## AlMe2Cl adsorbed on bare β-Si3N4(10-10), coverage 0.76 per nm², reacted: split into AlCH3 (on N), CH3 (on Si) and Cl (on Si), 1 Al-C and 1 Al-Cl bonds opened
HSE06-D3//r2SCAN+rVV10 results
remark: not checked against measurements; counts from the monomer, though the vapour can be largely dimers
adsorption energy of the reacted state relative to the gas-phase molecule (negative if exothermic): -7.71 eV

## Hf(NMe2)4 adsorbed on Si0.5Ge0.5(100)-(2×1), with one Cl on each dimer atom, coverage 0.82 per nm², reacted: HfC8H24N4Cl (with Cl from the surface, on Si)
RPBE-D3//r2SCAN+rVV10 results
remark: not checked against measurements; one random arrangement of the alloy; other products may be lower
adsorption energy of the reacted state relative to the gas-phase molecule (negative if exothermic): -0.64 eV

## WF6* on bixbyite In2O3(111) fluorinated with 3.4 bridging F per nm², coverage 0.56 per nm², reacted: split into WF5 (on In and O) and F (on In), 1 W-F bond opened
RPBE-D3//r2SCAN+rVV10 results
remark: not checked against measurements; other products may be lower
adsorption energy of the reacted state relative to the gas-phase molecule (negative if exothermic): -1.29 eV

## SiH(NMe2)3 adsorbed on bare bixbyite Y2O3(111), coverage 0.52 per nm², reacted: split into SiC6H18N3 (on O and Y) and H (on Y), 1 Si-H bond opened
RPBE-D3//r2SCAN+rVV10 results
remark: not checked against measurements; other products may be lower
adsorption energy of the reacted state relative to the gas-phase molecule (negative if exothermic): -2.10 eV

## HCOOH on fluorinated wurtzite ZnO(10-10) with 11.9 F/nm², coverage 0.75 per nm², reacted: split into CHO2 (on Zn) and H (on O), 1 O-H bond opened
HSE06-D3//r2SCAN+rVV10 results
remark: not checked against measurements; the surface is metastable, as it has a lower form; other products may be lower
adsorption energy of the reacted state relative to the gas-phase molecule (negative if exothermic): -1.06 eV

## AlMe2Cl adsorbed on Ge(100)-(2×1), with one Cl on each dimer atom, coverage 0.78 per nm², reacted: split into AlCH3Cl2 (with Cl from the surface, on Cl) and CH3 (on Ge), 1 Al-C bond opened
HSE06-D3//r2SCAN+rVV10 results
remark: not checked against measurements; counts from the monomer, though the vapour can be largely dimers; other products may be lower
adsorption energy of the reacted state relative to the gas-phase molecule (negative if exothermic): -1.73 eV

## AlHMe2 adsorbed on Si(100)-(2×1), with one H on each dimer atom, coverage 0.85 per nm², reacted: 1 of its H on 1 Si, its Al on 1 Si, inserted into a surface bond, and in the surface 1 Si-Si bond opened
HSE06-D3//r2SCAN+rVV10 results
remark: not checked against measurements; counts from the monomer, though the vapour can be largely dimers; other products may be lower
adsorption energy of the reacted state relative to the gas-phase molecule (negative if exothermic): -0.95 eV

## CO2 adsorbate on non-crystalline HfO2 with an areal density of 6.7 OH groups per nm², coverage 0.84 per nm², reacted: CHO3 (with OH from the surface, on Hf)
ωB97M-V//r2SCAN+rVV10 results
remark: not checked against measurements; one small patch, and a learned potential made the glass; other products may be lower
adsorption energy of the reacted state relative to the gas-phase molecule (negative if exothermic): -0.56 eV

## butanal adsorbed on Co(0001), with a full layer of H in fcc hollows, coverage 1.19 per nm², reacted: C4H9O (with H from the surface, on Co)
rev-vdW-DF2 results
remark: not checked against measurements; other products may be lower
adsorption energy of the reacted state relative to the gas-phase molecule (negative if exothermic): -0.82 eV

## PCl3 precursor or reactant on an unpassivated monoclinic ZrO2(-111) surface, coverage 0.75 per nm², reacted: split into PCl2 (on O and Zr) and Cl (on Zr), 1 P-Cl bond opened
rev-vdW-DF2//r2SCAN+rVV10 results
remark: not checked against measurements; other products may be lower
adsorption energy of the reacted state relative to the gas-phase molecule (negative if exothermic): -2.66 eV

## W(110) with adsorbed InCl3 and no other surface species or termination layer, coverage 0.88 per nm², reacted: split into In (on W) and 3 × Cl (on W), 3 In-Cl bonds opened
rev-vdW-DF2 results
remark: the same calculation in r2SCAN+rVV10 missed its lab check; counts from the monomer, though the vapour can be largely dimers
adsorption energy of the reacted state relative to the gas-phase molecule (negative if exothermic): -5.69 eV

## PH3/(2×2)-O/Ir(111) with a quarter monolayer of fcc-site O, coverage 0.98 per nm², reacted: split into PH (on Ir and O), OH (with O from the surface, unbound) and H (on Ir), 2 P-H bonds opened
RPBE results
remark: not checked against measurements; other products may be lower
adsorption energy of the reacted state relative to the gas-phase molecule (negative if exothermic): -2.71 eV

## O2/β-Mo2N(001) (clean surface), coverage 0.69 per nm², reacted: split into 2 × O (on Mo), 1 O-O bond opened
r2SCAN+rVV10 results
remark: this method missed its lab check; the surface is metastable, as it has a lower form; other products may be lower
adsorption energy of the reacted state relative to the gas-phase molecule (negative if exothermic): -6.72 eV

## atomic H adsorbed on 4H-SiC(0001), with one H on each top Si atom, coverage 1.02 per nm², reacted: H2 (with H from the surface, unbound)
RPBE-D3//r2SCAN+rVV10 results
remark: not checked against measurements; other products may be lower
adsorption energy of the reacted state relative to the gas-phase molecule (negative if exothermic): -0.76 eV

## adsorption structure of AlCl3 on dehydrated a-SiO2 bearing 1.4 free OH nm⁻² and strained, surface-exposed silicon atoms, coverage 0.69 per nm², reacted: split into AlCl2 (on O) and Cl (on Si), 1 Al-Cl bond opened
r2SCAN+rVV10 results
remark: this method missed its lab check; one small patch, and a learned potential made the glass; counts from the monomer, though the vapour can be largely dimers; the surface is metastable, as it has a lower form; other products may be lower
adsorption energy of the reacted state relative to the gas-phase molecule (negative if exothermic): -2.98 eV

## HO2 adsorbed on bare Cu(111), coverage 1.14 per nm², reacted: split into OH (on Cu) and O (on Cu), 1 O-O bond opened
vdW-DF2 results
remark: the same calculation in r2SCAN+rVV10 missed its lab check; other products may be lower
adsorption energy of the reacted state relative to the gas-phase molecule (negative if exothermic): -4.23 eV